Q: What does HSE06 ΔSCF on r²SCAN+rVV10 geometries give for a Cl atom (bonded to Al; accepting an H bond from O) of intact adsorbed AlMe2Cl on OH/H-terminated AlN(101̄0) (one OH on each top-layer Al, one H on each top-layer N) (coverage = 1.08/nm2) (remark: its lab check passed, but had no case like this; the surface is metastable, as it has a lower form)?
A: The Cl 2p3/2 binding energy (referenced to the vacuum level of the adsorbate-free surface, calibrated to one measured line) is 203.42 eV.